Computed values

At the LDA level, trigonal InSnSb in P3m1 (uniaxial strain ∥ [0001]: -0.75%) shows a mean density of states in a window of roughly ±0.2 eV centred on E<sub>F</sub> of 0.405 states/eV per atom, a ΔE vs. the undeformed cell of 0.069 meV atom⁻¹ and a uniaxial stress σ (positive in tension) of -0.295 GPa.

According to vdW-DF, rhombohedral VNb<sub>4</sub> in R-3m has a mean density of states in a window of roughly ±0.2 eV centred on E<sub>F</sub> of 1.672 states/eV per atom.

According to r2SCAN+SOC, trigonal MnSeF in P3m1 (shear strain of +2.25% between the [11-20] and [1-100] directions) has a mean density of states in a window of roughly ±0.2 eV centred on E<sub>F</sub> of 0.327 states/eV per atom, a highest spin moment of any atom of 4.131 μB and a maximum absolute m<sub>orb</sub> over all atomic sites of 0.012 μB.

At the HSE06 level, fluorite-type FeSi<sub>2</sub> ((111) in-plane biaxial strain of -1%) shows a mean density of states in a window of roughly ±0.2 eV centred on E<sub>F</sub> of 0.619 states/eV per atom, a mean carrier speed at the Fermi energy of 5.657 10⁵ m/s, a ΔE vs. the undeformed cell of -0.517 meV atom⁻¹ and an avg. in-plane stress (+ = tension) of 0.197 GPa.

According to optB86b-vdW, Hf2Pt2ZnHg in C2/m (-0.8% biaxial strain in the (001) plane) has a mean density of states in a window of roughly ±0.2 eV centred on E<sub>F</sub> of 0.390 states/eV per atom.

At the PBEsol level, orthorhombic VPd<sub>2</sub> in Immm (-2.4% [001] uniaxial strain, lateral dimensions fixed) shows a mean density of states in a window of roughly ±0.2 eV centred on E<sub>F</sub> of 0.814 states/eV per atom, a mean carrier speed at the Fermi energy of 4.061 10⁵ m/s, a ΔE vs. the undeformed cell of 9.521 meV atom⁻¹ and a uniaxial stress σ (positive in tension) of -9.572 GPa.

According to HSE06, CuAuSn in I4/mmm (+1% biaxial strain in the (001) plane) has a mean density of states in a window of roughly ±0.2 eV centred on E<sub>F</sub> of 0.250 states/eV per atom, a ΔE vs. the undeformed cell of 1.784 meV atom⁻¹ and an avg. in-plane stress (+ = tension) of 1.546 GPa.

According to WC, MgZr3Pt2AuAl2 in Amm2 has a mean density of states in a window of roughly ±0.2 eV centred on E<sub>F</sub> of 0.408 states/eV per atom.